{"formula": "interstitial H in amorphous InGaZnO4 (cooled at 270 K/ps)", "case": "charge -1, as a hydroxyl whose O is bonded to Ga at 1.91 Å, In at 2.31 Å, In at 2.44 Å, with the next O 1.57 Å from H", "xc": "r2SCAN meta-GGA", "remark": "a learned potential made the glass; this method's wavenumbers just missed their lab check", "harmonic ν(O-H) [cm^-1]": 2752, "O–H bond distance [angstrom]": 1.016, "net Bader charge of H [e]": 0.62}